Simulation summary

MgSnO2 in I4mm; LDA (VWN); calculated smallest valence-to-conduction band gap at the same k-point 1.986 eV